Calculated properties

Compound & Space group & System & Functional & Remark & Result \\
\hline
Ag4Cu & P4/mmm & (101) surface, 8.4 Å film & DFT-PBEsol & - & N(E) within ~0.2 eV of E$_{F}$ 0.337 states/eV per atom \\
LaY$_{5}$Al$_{4}$(110) & P4/mmm, no. 123 & 10.0 Å slab & DFT-r2SCAN & doubtful & N(E) within ~0.2 eV of E$_{F}$ 0.738 states/eV per atom \\
TaWAu & - & (100) thin film, ca. 8 Å thick, outermost gold exchanged for copper & DFT-PBEsol & - & N(E) within ~0.2 eV of E$_{F}$ 0.753 states/eV per atom \\
PtZnIn & F-43m & (110) surface, 10.9 Å film & DFT-HSE06 & doubtful: the k-mesh, or the interpolation on it, may be too coarse & N(E) within ~0.2 eV of E$_{F}$ 0.373 states/eV per atom \\
MoVS$_{3}$Se & Pm, no. 6 & two-dimensional crystal, layer number N = 1 & BEEF-vdW & - & N(E) within ~0.2 eV of E$_{F}$ 0.624 states/eV per atom \\
Pd$_{4}$Sn(100) & Fdd2, no. 43 & 9.6 Å slab & DFT-HSE06 & doubtful: the cells may differ in a second way, such as a distortion that only some of them made, so their differences needn't come from the stated change & N(E) within ~0.2 eV of E$_{F}$ 0.363 states/eV per atom \\
Zr$_{3}$NbPd$_{2}$ & - & (110) thin film, ~10 Å slab cut parallel to {110} of the cubic parent structure, with Ni occupying the outermost Pd sites & DFT-HSE06 & - & N(E) within ~0.2 eV of E$_{F}$ 0.892 states/eV per atom \\
Sn5BiSb4 & I4/mmm & - & DFT-PBEsol & - & N(E) within ~0.2 eV of E$_{F}$ 0.549 states/eV per atom \\
CoPt$_{2}$Ni$_{3}$(11$\bar{2}$0) & P3m1, no. 156 & 5.3 Å slab & DFT-HSE06 & - & N(E) within ~0.2 eV of E$_{F}$ 0.319 states/eV per atom; electron spin polarization in an energy window around E$_{F}$ 3.54 %; highest spin moment of any atom 2.305 Bohr magnetons \\
MnNi5 & Cmmm & (010) surface, 10.5 Å film & DFT (LDA) & - & N(E) within ~0.2 eV of E$_{F}$ 1.641 states/eV per atom; electron spin polarization in an energy window around E$_{F}$ -2.66 %; highest spin moment of any atom 2.538 Bohr magnetons \\
Ni3Sn-type Ni$_{3}$In(0001) & - & 6.2 Å slab & HSE12s & - & N(E) within ~0.2 eV of E$_{F}$ 0.200 states/eV per atom; highest spin moment of any atom 1.023 Bohr magnetons \\
In6Sn & R-3 & (11-20) surface, 14.0 Å film & MGGAC & doubtful & N(E) within ~0.2 eV of E$_{F}$ 0.369 states/eV per atom \\
NbCrN & P4/nmm, no. 129 & - & DFT-r2SCAN & - & N(E) within ~0.2 eV of E$_{F}$ 0.373 states/eV per atom \\
Ag$_{4}$ZnIn$_{2}$ & C2/m, no. 12 & - & DFT-r2SCAN & - & N(E) within ~0.2 eV of E$_{F}$ 0.290 states/eV per atom \\
LaAuAs & - & (11$\bar{2}$0) thin film, ~9 Å thick, indexed on the ordered crystal's axes, outermost Au replaced by Cu & DFT-PBEsol & - & N(E) within ~0.2 eV of E$_{F}$ 0.854 states/eV per atom \\
TiTe$_{2}$ & R$\bar{3}$m, no. 166 & - & r2SCAN+D3(BJ) & - & N(E) within ~0.2 eV of E$_{F}$ 0.412 states/eV per atom; average Fermi velocity 4.042 10⁵ m/s \\